Crystal, Symmetry, Theory, Elastic-constant Debye temperature T_D [K]
RhCuAl2, "P4/mmm, #123", DFT (PBE), 432.8
TiSnC2, "P-4m2, #115", DFT (PBEsol), 427.2
TaHfC2, "P4/mmm, #123", DFT (PBEsol), 584.4
KTiS2, "P-3m1, #164", DFT (PBEsol), 421.8